DFT results

We ran PET-OMAD-S (machine-learned potential) on Hf1 Si6 Ti1 W1 (P2, no. 3) and found that its ΔHf is -0.55 eV atom⁻¹.

When ordered Mg₀.₆Zn₀.₄Se₀.₂Te₀.₈ (R3m, no. 160) is calculated with DFT (PBEsol), the ΔHf is -0.66 eV atom⁻¹.